First-principles data

At the r2SCAN+U level, Sr16Mn8O29 [P1] shows an effective mass of electrons of 2.50 m0.
According to r2SCAN+U, Na3Zn2NiF9 [P-3m1, no. 164] has an effective mass of electrons of 0.51 m0.
According to r2SCAN+rVV10, K4CeY3S8 [R-3m, no. 166] has an effective mass of electrons of 0.69 m0.
According to r²SCAN, TlBiF6 [P-31c, no. 163] has an effective mass of electrons of 0.95 m0.
According to r2SCAN+rVV10, Cs2AgCuBr4 [Fddd] has an effective mass of electrons of 0.36 m0.
According to r2SCAN+rVV10, C16H12N2 [P2_1/c, no. 14] has an effective mass of electrons of 3.40 m0.
According to r²SCAN, NdBi2O4Cl [P4/mmm, no. 123] has an effective mass of electrons of 0.30 m0.
According to r2SCAN+rVV10, C5H5NS [P2_1/c, no. 14] has an effective mass of electrons of 3.10 m0.
According to r²SCAN, Na2Ga2O2SeS [Pm, no. 6] has an effective mass of electrons of 0.29 m0.
At the r²SCAN level, ScIrO4 [P21/c] shows an effective mass of electrons of 2.40 m0.
At the r2SCAN+rVV10 level, Pb(XeF2)3(PF6)2 [C2/m, no. 12] shows an effective mass of electrons of 1.70 m0.
According to r2SCAN+rVV10, C4H8O2S2 [P2_1/c, no. 14] has an effective mass of electrons of 1.80 m0.
At the r²SCAN level, AlPO4 [P6_3mc, no. 186] shows an effective mass of electrons of 0.63 m0.
According to r2SCAN+rVV10, C32H36Cl2N4O4Ru [P-1, no. 2] has an effective mass of electrons of 6.50 m0.
According to r²SCAN, Li2MgSiSe4 [Pmn2_1, no. 31] has an effective mass of electrons of 0.49 m0.
According to r²SCAN, Li8N2Se [I41md] has an effective mass of electrons of 0.37 m0.